First-principles data

Formula & Space group & Method & Result \\
\hline
VFeNi₂ & P4/mmm, No. 123 & r2SCAN+SOC & orbital moments (spins along c, Fe) 0.048 μB; orbital moments (spins along c, Ni) 0.016 μB; orbital moments (spins along a, Fe) 0.046 μB \\
BaAuGa₃ & Cmcm, No. 63 & r2SCAN & field gradient Vzz (Au) 15.1 ×10²¹ V/m²; field gradient's asymmetry (Au) 0.16 \\
Zr₄FeIr & I422, No. 97 & r2SCAN & Neel temperature 49 K; mean field temperature 62 K; Curie Weiss temperature -116 K; magnon bandwidth 35 meV \\
CuTi2Se4 & C2/m & r2SCAN & Neel temperature 96 K \\